crystal & case & functional & remark & In 1s binding energy shift in the initial-state approximation, relative to the In mean in the pristine film [eV] & defect-induced initial-state shift in the In 1s binding energy of the same atom [eV] \\
\hline
a-InGaZnO$_4$ (low density, 5.24 g/cc) & In atom (bonded to 5 O; 3.88 Å from the defect) at interstitial H (charge -1; as H on metal; nearest metals Zn at 1.6 Å, Zn at 1.7 Å, In at 3.3 Å, Zn at 3.4 Å and Zn at 3.4 Å) & DFT-r2SCAN & not checked against measurements; a learned potential made the glass; usually not the lowest form at this charge; without the cell's charged background, about 0.2 eV higher per unit of positive charge; with the core hole its sign may differ & -0.02 & 0.17 \\